Computed values

With r²SCAN, we obtain for a substitutional mercury impurity at the gallium site in lithium tetraiodogallate (LiGaI$_4$) [No. 82] (1 in 5) a net spin magnetic moment per cell of 1 μ_B and a maximum spin magnetic moment on a single atom of 0.125 μ_B. With r²SCAN, we obtain for a neutral tungsten monovacancy (8-fold site) in W$_6$PCl$_{17}$ [No. 44] (24-atom cell) a net spin magnetic moment per cell of 0.000 μ_B and a maximum spin magnetic moment on a single atom of 0.397 μ_B. Calculations on Br substituting for Se in RuAsSe [P21/c] (1 in 12) with r²SCAN yield a net spin magnetic moment per cell of 1 μ_B and a maximum spin magnetic moment on a single atom of 0.346 μ_B. With r²SCAN+D3(BJ), we obtain for a substitutional indium impurity at the platinum site in lithium hexahydridoplatinate(IV) (Li$_2$PtH$_6$) [No. 225] (1 in 8) a net spin magnetic moment per cell of 1 μ_B and a maximum spin magnetic moment on a single atom of 0.120 μ_B. With v2-sregTM, we obtain for a neutral oxygen monovacancy in CuAcTeO$_6$ [No. 149] (27-atom cell) a net spin magnetic moment per cell of 3.996 μ_B and a maximum spin magnetic moment on a single atom of 0.964 μ_B. Calculations on a neutral francium monovacancy (next to 4 F and 2 H) in Fr$_5$HF$_4$ [No. 87] (30-atom cell) with PBEsol yield a net spin magnetic moment per cell of 1 μ_B and a maximum spin magnetic moment on a single atom of 0.319 μ_B. Calculations on a substitutional yttrium impurity at the barium site (8-fold site) in Sc$_2$Ba$_2$O$_5$ [No. 123] (1 in 8) with r²SCAN (remark: doubtful) yield a net spin magnetic moment per cell of 0.185 μ_B and a maximum spin magnetic moment on a single atom of 0.008 μ_B. With PBEsol, we obtain for a substitutional bromine impurity at the oxygen site (site 4 of 8) in silicon(IV) oxide (SiO$_2$) [No. 12] (1 in 24) a net spin magnetic moment per cell of 1 μ_B and a maximum spin magnetic moment on a single atom of 0.259 μ_B. Calculations on a substitutional boron impurity at the germanium site in dicalcium germanate (Ca$_2$GeO$_4$) [No. 70] (1 in 4) with PBEsol yield a net spin magnetic moment per cell of 1 μ_B and a maximum spin magnetic moment on a single atom of 0.179 μ_B. With rVV10, we obtain for a substitutional magnesium impurity at the copper site in orthorhombic copper metagermanate (25% Mg) (remark: not the ground state) a net spin magnetic moment per cell of 3 μ_B and a maximum spin magnetic moment on a single atom of 0.650 μ_B. With r²SCAN+D4, we obtain for a neutral nitrogen-on-silver antisite in AgCN$_4$H$_4$ [No. 2] (40-atom cell) a net spin magnetic moment per cell of 2 μ_B. With r²SCAN, we obtain for a substitutional iridium impurity at the lead site in tetragonal lead(II) titanate (1 in 8) a net spin magnetic moment per cell of 1 μ_B. Calculations on Cu substituting for Cd in CdZn3O4 [Pmn21] (1 in 4) with r²SCAN yield a net spin magnetic moment per cell of 1 μ_B and a maximum spin magnetic moment on a single atom of 0.662 μ_B. Calculations on Fe substituting for Zn (site 1 of 3) in Hg2Zn3Se3Te2 [Cm] (1 in 9) with PBEsol yield a net spin magnetic moment per cell of 4.074 μ_B and a maximum spin magnetic moment on a single atom of 3.089 μ_B. With Hartree-Fock, we obtain for a neutral interstitial lithium atom in VB$_2$F$_8$ [No. 12] (33-atom cell) a net spin magnetic moment per cell of 10 μ_B and a maximum spin magnetic moment on a single atom of 3.090 μ_B. With LDA, we obtain for a substitutional tellurium impurity at the sulfur site (next to 1 Ag, 2 Cr and 1 Ti) in TiCrAgS$_4$ [No. 24] (1 in 16) a net spin magnetic moment per cell of 12 μ_B and a maximum spin magnetic moment on a single atom of 3.058 μ_B. Calculations on a neutral Na vacancy in a sheet of Na2PdCl6 (36-atom cell) with PBEsol yield a net spin magnetic moment per cell of 1 μ_B and a maximum spin magnetic moment on a single atom of 0.104 μ_B. With r²SCAN+rVV10, we obtain for a substitutional vanadium impurity at the lead site (site 1 of 2) in trilead tetraoxide (Pb$_3$O$_4$) [No. 55] (1 in 12) (remark: doubtful) a net spin magnetic moment per cell of 0.500 μ_B and a maximum spin magnetic moment on a single atom of 0.279 μ_B. With MS-PBEl, we obtain for neutral interstitial titanium in Ti$_2$HfMgO$_7$ [No. 5] (33-atom cell) a net spin magnetic moment per cell of 2 μ_B and a maximum spin magnetic moment on a single atom of 1.226 μ_B. With r²SCAN+rVV10, we obtain for a substitutional bismuth impurity at the silicon site in FeCrSi [No. 216] (1 in 16) (remark: doubtful: the moment doesn't fit the electron count, so bands are partly filled on this k-mesh) a net spin magnetic moment per cell of 0.778 μ_B and a maximum spin magnetic moment on a single atom of 0.391 μ_B. Calculations on a substitutional gallium impurity at the selenium site in AgSe$_2$NbO$_7$ [No. 63] (1 in 8) with rVV10 yield a net spin magnetic moment per cell of 1 μ_B and a maximum spin magnetic moment on a single atom of 0.256 μ_B. With r²SCAN+D3(BJ)-ATM, we obtain for a substitutional germanium impurity at the nitrogen site in MoNa$_5$NO$_4$ [No. 63] (1 in 4) a net spin magnetic moment per cell of 1 μ_B and a maximum spin magnetic moment on a single atom of 0.258 μ_B. Calculations on Br substituting for Se in Cu2InBSe4 [I-4] (1 in 20) with PBEsol (remark: doubtful: the moment doesn't fit the electron count, so bands are partly filled on this k-mesh) yield a net spin magnetic moment per cell of 0.554 μ_B and a maximum spin magnetic moment on a single atom of 0.132 μ_B. With r²SCAN, we obtain for a substitutional potassium impurity at the strontium site (4-fold site) in InCuSr$_2$O$_3$S [No. 129] (1 in 8) (remark: doubtful) a net spin magnetic moment per cell of 0.235 μ_B and a maximum spin magnetic moment on a single atom of 0.033 μ_B.